DFT results

| compound | system | theory | stockholder (Hirshfeld) charge on B [e] | Hirshfeld charge per OMe ligand [e] |
|---|---|---|---|---|
| gaseous B(OMe)3 | name: trimethoxyborane | ωB97X-D3(BJ) | 0.30 | -0.10 |